Simulation summary

At the HSE06 level, Cu3Pt in Pm-3m (remark: doubtful) shows a mean magnitude of the group velocity on the Fermi surface of 8.217 10⁵ m/s. According to WC, AgPdAl2 in Fm-3m, No. 225 (remark: doubtful) has a mean magnitude of the group velocity on the Fermi surface of 12.60 10⁵ m/s. According to r2SCAN, BaLa in P-6m2, No. 187 (remark: doubtful) has a mean magnitude of the group velocity on the Fermi surface of 2.121 10⁵ m/s. At the AM05 level, alpha-NiS (remark: doubtful) shows a mean magnitude of the group velocity on the Fermi surface of 3.540 10⁵ m/s.